- rhombohedral ordered Mg0.2Zn0.8O (R3m, rhombohedral): GGA-PBE calculated VBM–CBM gap 0.96 eV [measured: Mg0.2Zn0.8O (alloy, wurtzite, P63mc): optical gap 3.75 eV (film, 300 K, nominal composition, Mg fraction 0.1725 by EDX, Tauc plot of absorption)]
- rhombohedral AgBiO2 (R-3m, rhombohedral), (0001) plane strained biaxially by +0.5%: PET-MAD-S 1.6+D3(BJ) (machine-learned potential) total energy per atom referenced to zero strain 0.338 meV/atom, average in-plane stress (tensile positive) 0.591 GPa
- monoclinic Mo3Ag (P2/m, monoclinic): GGA-PBEsol ΔE_f 0.36 eV/atom
- monoclinic ZnGeSi2O7 (C2, monoclinic): MACE-MPA-0 (machine-learned potential) ΔE_f -2.33 eV/atom
- rhombohedral MoNiSi4 (R-3m, rhombohedral), external pressure of 2.5 GPa: SevenNet-l3i5 (machine-learned potential) atomic volume 14.2 Å³/atom
- α-W: r2SCAN meta-GGA cell parameter a 3.168 Å, density 19.20 g/cm^3, mean NN distance 2.744 Å [measured: a = 3.165 Å (bcc, 298 K), density 19.4 g/cm³ (bcc, 293 K)]
- trigonal Al2Te3 (P-3m1, trigonal), uniaxial strain ε = -2.4% along [11-20]: PBE+D3(BJ) cell parameter a 3.974 Å, c lattice constant 9.808 Å, density 5.491 g/cm^3, mean NN distance 2.727 Å, min. Al–1NN distance 2.678 Å, longest center-to-vertex distance in the Al coordination polyhedron 2.978 Å [measured: unstrained Al2Te3 (hexagonal): density 4.5 g/cm³ (298 K)]
- rhombohedral ordered Ga0.5Al0.5Sb (R3m, rhombohedral): PET-OMat-S (machine-learned potential) shear modulus (VRH average) 29.40 GPa, E_Hill 73.26 GPa, elastic stiffness coefficient c11 92.33 GPa, elastic stiffness coefficient c12 28.71 GPa, elastic stiffness coefficient c13 23.07 GPa, elastic stiffness coefficient c33 98.00 GPa
- zinc-blende GaP (F-43m, cubic): TPSS energy relative to wurtzite -7.07 meV/atom
- tetragonal KLiSnN2 (P-4m2, tetragonal): AM05 calculated min. direct gap 0.845 eV
- orthorhombic TaIrTe4 (Pmn2_1, orthorhombic), (001) plane strained biaxially by -1%: r2SCAN+D3(BJ) longest center-to-vertex distance in the Te coordination polyhedron 2.886 Å, out-of-plane strain normal to (001) 0.920 %
- rhombohedral ordered Hf0.5Zr0.5C (R-3m, rhombohedral): GGA-PBEsol density of states within about 0.2 eV of the Fermi energy 0.152 states/eV per atom, average band velocity magnitude at E_F 5.811 10⁵ m/s
- monoclinic La2OSe2 (P2_1/c, monoclinic): GGA-PBEsol calculated VBM–CBM gap 2.02 eV
- tetragonal Ca2BiTaO6 (P4/mmm, tetragonal): GGA-PBE density of states within about 0.2 eV of the Fermi energy 0.104 states/eV per atom
- monoclinic PbGeO3 (Cm, monoclinic): DFT-LDA cell parameter a 13.62 Å, lattice constant b 2.962 Å, c lattice constant 7.236 Å, density 7.611 g/cm^3, mean NN distance 1.909 Å, lattice parameter β (conventional cell) 101.4 ° [measured: PbGeO3 (phase not stated): density 6.54 g/cm³ (single crystal)]
- ZrS2, isolated sheet: GGA-PBE (remark: without LO-TO splitting) highest Γ-point phonon frequency 334 cm-1
- MgCd2ZnO4 (Pm): PBE+D4 (remark: doubtful: it includes the strain energy of another functional's geometry) ΔE_f -1.59 eV/atom
- hexagonal TaW4N5 (P-6m2, hexagonal): GGA-PBE calculated VBM–CBM gap 0.00 eV
- cubic LaVO3 (Pm-3m, cubic): GGA-PBEsol net magnetization 0.12 μ_B/atom
- tetragonal Li2SrSnS4 (I-42m, tetragonal), external pressure of 3 GPa: r2SCAN meta-GGA harmonic mean of the directional hole effective masses 0.792 m_e
- rhombohedral ordered Hg0.4Zn0.6S0.8Se0.2 (R3m, rhombohedral): PET-OMAD-S (machine-learned potential) shear modulus (VRH average) 23.66 GPa, E_Hill 63.26 GPa, elastic stiffness coefficient c11 93.47 GPa, elastic stiffness coefficient c12 49.78 GPa, elastic stiffness coefficient c13 43.55 GPa, elastic stiffness coefficient c33 124.2 GPa
- ZrZn3 (I4/mmm), on the lattice of ZrAl3: r2SCAN meta-GGA density of states within about 0.2 eV of the Fermi energy 0.684 states/eV per atom
- orthorhombic PbSnSSe (Amm2, orthorhombic), uniaxial strain ε = -0.8% along [100]: rev-vdW-DF2 longest center-to-vertex distance in the Se coordination polyhedron 3.008 Å, average strain perpendicular to the loading direction 0.272 %
- In2GaAlSe6 (R3), +2% uniaxial strain along [0001]: GGA-PBEsol (remark: doubtful) density of states within about 0.2 eV of the Fermi energy 0.021 states/eV per atom
- tetragonal LaIrGe (I4_1md, tetragonal): GGA-PBEsol compression modulus 117 GPa
- monoclinic Li7VAs4 (C2/c, monoclinic): rSCAN calculated min. direct gap 1.243 eV
- ThCr2Si2-type LaCo2P2 (I4/mmm, tetragonal), ferromagnetic: GGA-PBE atomic volume 16.1 Å³/atom
- tetragonal YSc2GaN4 (P4/mmm, tetragonal): MACE-MPA-0 (machine-learned potential) shear modulus (VRH average) 109.2 GPa, E_Hill 272.2 GPa, elastic stiffness coefficient c11 329.1 GPa, elastic stiffness coefficient c12 65.09 GPa, elastic stiffness coefficient c13 116.6 GPa, elastic stiffness coefficient c33 364.4 GPa
- B1 CaO: rigid-ion Morse (force field) shear modulus (VRH average) 65.91 GPa, E_Hill 167.2 GPa, elastic stiffness coefficient c11 269.2 GPa, elastic stiffness coefficient c12 45.59 GPa, elastic stiffness coefficient c44 45.59 GPa [measured: shear modulus 81 GPa, Young's modulus 200 GPa (ceramic), C11 224 GPa (lime, single crystal, 298 K), C12 62 GPa, C44 80.6 GPa (lime, single crystal, 298 K)]
- orthorhombic MnCoB4 (Pmm2, orthorhombic), (001) plane strained biaxially by +2.4%: GGA-PBEsol cell parameter a 2.877 Å, lattice constant b 4.441 Å, c lattice constant 3.716 Å, density 5.495 g/cm^3, mean NN distance 1.890 Å, min. Mn–1NN distance 2.028 Å
- monoclinic InSe, (010) plane strained biaxially by +2.25%: PET-OMAD-S+D3(BJ) (machine-learned potential) atomic volume 24.4 Å³/atom
- trigonal CsTlTiH6 (P3m1, trigonal): GGA-PBE (remark: without LO-TO splitting) highest Γ-point phonon frequency 1567 cm-1